DFT results

## triclinic Pb3HgS4 in No. 1
r2SCAN results
average volume per atom: 26 Å³/atom

## rhombohedral Cu2Cr3VS8 in No. 166
HSE12 results
net magnetic moment μ: 0.7 Bohr magnetons per atom